First-principles data

monoclinic Ga24HfSi5O48 (space group P2/m) by r2SCANh => E_f -2.29 eV per atom
monoclinic InSbSe (space group C2/m) by r2SCAN+rVV10 => E_f -0.35 eV per atom
monoclinic Ge2Te3 (space group C2/c) by r2SCAN+rVV10 => E_f -0.04 eV per atom
Sm2Se2S (space group Pnma) by r2SCAN+rVV10 => E_f -2.27 eV per atom
tetragonal MgGa2Te4 (space group I-4) by r2SCAN+rVV10 => E_f -0.57 eV per atom
monoclinic CoGeO3 (space group C2/c) by r²SCAN => E_f -1.54 eV per atom
triclinic Cd8Zn3AuTe12 (space group P1) by r2SCAN+rVV10 => E_f -0.44 eV per atom
Hf27Zr26RuN54 (space group P-1) by r²SCAN => E_f -1.88 eV per atom
Pr2Ni2Tl (space group Cmmm) by r²SCAN => E_f -0.38 eV per atom
Na3LiGa4Se6 (space group C2/m) by r2SCAN+rVV10 => E_f -0.98 eV per atom
triclinic Pb16AuZr12Ti3O48 (space group P1) by r²SCAN => E_f -2.52 eV per atom
hexagonal Ta2CuGa3 (space group P63/mmc) by PBEsol => E_f -0.27 eV per atom
chalcopyrite ZnSiSb2 by HSE06+D3 => E_f 0.03 eV per atom
Ca6Pd5 (space group C2/m) by r²SCAN => E_f -0.60 eV per atom
InSbTe4 (space group C2/m) by optB86b-vdW => E_f -0.10 eV per atom
orthorhombic Sr5Al6O14 (space group Cmc21) by HSE06 => E_f -3.10 eV per atom